Computed values

Within r²SCAN + Landauer transport, W solute at the (11-23)[1-100] STGB in hcp Ru (substituting for Ru, 3.63 solute atoms per nm²) (remark: this method missed its lab check on pure metals' clean boundaries; may not be converged) is found to have an excess specific resistance relative to the clean boundary of 0.024 fΩ m², an area-specific resistance of 0.673 fΩ m², a mean electron reflection probability of 54.0 % and a ballistic Landauer conductance per unit area of 0.8016 ×10¹⁵ S/m².
Within LAK on r²SCAN geometries, an O atom (bonded to 2 Ga and 1 Zn at 1.82 to 2.00 Å) in amorphous InGaZnO4 cooled from the melt at 3 K/ps (defect-free, quenched sample 7) (remark: such values missed their lab check; a learned potential made the glass) is found to have an oxygen-17 quadrupolar coupling C_Q of 4.29 MHz.